Y5InN6 (space group P2/m); TPSS; average electron effective mass: 0.24 m_0
SnBrI (space group Pnma, #62), +1.5% isotropic strain within the (001) plane; r²SCAN+rVV10; average electron effective mass: 0.44 m_0
barium orthovanadate (space group R-3m, #166), -2% isotropic strain within the (0001) plane; PBEsol; average electron effective mass: 1.98 m_0
Hf2SnGeO8 (space group Cmmm, #65); vdW-DF; average electron effective mass: 0.30 m_0
C8H6N2O2Se4 (space group P-1, #2); LDA (remark: doubtful); average electron effective mass: 0.60 m_0
BaAlBO3F2 (space group P63/m, #176), pressure: 12 GPa; LMBJ; average electron effective mass: 1.11 m_0
PbHgZn2Te2Se2 (space group P1, #1); PBEsol; average electron effective mass: 0.24 m_0
NaLiMgZrSe4 (space group P2/m, #10), -0.5% uniaxial deformation along [100]; PBEsol; average electron effective mass: 0.38 m_0
carbon diselenide (space group P42/mnm, #136); HSE06+D3 (remark: doubtful: it relaxed to a cell whose proportions differ from the given one's by over 8%); average electron effective mass: 1.22 m_0
I2Br (space group C2), -1% uniaxial strain along [100]; PBEsol+D3(BJ); average electron effective mass: 0.73 m_0
n = 3 Ruddlesden–Popper Sr4Ti3O10, pressure: 9 GPa; r²SCAN; average electron effective mass: 0.63 m_0
C5N4 (space group R3c, #161), pressure: 2 GPa; HSE06+D3; average electron effective mass: 1.79 m_0
calcium thioaluminate (space group I422, #97); PBEsol; average electron effective mass: 0.48 m_0
BaAu2O2 (space group I41/amd); LDA; average electron effective mass: 0.31 m_0
C11H20N2O3 (space group P1); rVV10; average electron effective mass: 3.12 m_0
BYNO (space group Fm-3m, #225), +1.6% isotropic strain within the (001) plane; PBEsol (remark: doubtful); average electron effective mass: 0.68 m_0
MgMnSe2 (space group P-4m2, #115), +1% isotropic strain within the (001) plane; LDA; average electron effective mass: 2.15 m_0
Y2TaNbO8 (space group Pnc2, #30), pressure: 12 GPa; r²SCAN (remark: doubtful); average electron effective mass: 1.43 m_0
BaSrGa4O8 (space group P1, #1); LDA; average electron effective mass: 0.35 m_0
SnGeS2Se2 (space group Cm, #8), (100) in-plane biaxial strain of +2%, no out-of-plane cell relaxation; r²SCAN+D3(BJ) (remark: doubtful); average electron effective mass: 0.33 m_0
Zn3PbTe4 (space group P-43m, #215); r²SCAN (remark: doubtful: the gap is so narrow that the bands may be inverted); average electron effective mass: 0.16 m_0
lanthanum oxyorthosilicate (space group C2/c, #15), +3% isotropic strain within the (001) plane; r²SCAN+SOC; average electron effective mass: 0.77 m_0
C16H20Te2 (space group P-1, #2); rVV10 (remark: doubtful: two programs disagree under rVV10); average electron effective mass: 2.22 m_0
Ga2AlP3 (space group Cm, #8), pressure: 2 GPa; PBEsol (remark: doubtful); average electron effective mass: 0.28 m_0
LiLu2NbO6 (space group P21/c), +1.6% biaxial strain in the (010) plane; PBEsol; average electron effective mass: 1.31 m_0
La2PbI2 (space group R-3m, #166), -0.5% isotropic strain within the (001) plane; rev-vdW-DF2 (remark: doubtful: the gap is so narrow that the bands may be inverted); average electron effective mass: 0.31 m_0
C10F4N4S4 (space group P21/c, #14), keeping the C10H4N4S4 lattice; r²SCAN; average electron effective mass: 2.63 m_0
C6H4S4 (space group P21/c, #14), pressure: 1.5 GPa; mTASK; average electron effective mass: 1.05 m_0
Al2Sn2O7 (space group C2/c, #15), keeping the Al2Ge2O7 lattice; r²SCAN; average electron effective mass: 0.36 m_0
Ti2Au2AlIn (space group P-4m2, #115); LDA (remark: doubtful); average electron effective mass: 0.57 m_0
Rb2Pt3S4 (space group Fmmm, #69), -2% isotropic strain within the (001) plane; PBEsol (remark: doubtful); average electron effective mass: 0.83 m_0
C10H10Cl6IN2P (space group C2/m, #12); rVV10; average electron effective mass: 0.95 m_0